At the LDA level, In substituting for Al in 2H-CuAlO2 (P63/mmc) (1 in 18) shows a calculated largest energy gap near the Fermi level of 1.785 eV and a calculated energy separation between the highest filled and lowest empty states of 1.785 eV.

At the PBEsol level, the (001) surface of FeB4 (Pnnm) (4.5 Å film) shows a surface energy per unit area of 2.98 J m⁻².